DFT results

Within r2SCAN+rVV10, the band of the skeletal bend at Al bonded to four O (the lower in wavenumber of 2 such; 4 modes per cell) at the reacting site after the step O-AlMe(OiPr)* + H2O → O-Al(OH)(OiPr)* + CH4 (earlier: AlMe2(OiPr) monomer binds at O-H and loses Me as CH4) on amorphous InGaZnO4 with 6.9 OH per nm² (1.2 nm² cell) (remark: not checked against measurements; one small patch, and a learned potential made the glass; the product may have lower forms) is found to have an infrared intensity (per cell, field normal to the surface) of 27 km/mol. Within r2SCAN+rVV10, the reaction Mn(Me2amd)* + Cl* → Mn vacancy + MnCl(Me2amd)(g) (Me2amd = N,N'-dimethylacetamidinate) at a top Mn atom (originally bonded to 5 Cl) on MnCl2 (10-14) (1.58 nm² cell) (remark: not checked against measurements) is found to have a desorption energy of the etch product of 2.73 eV.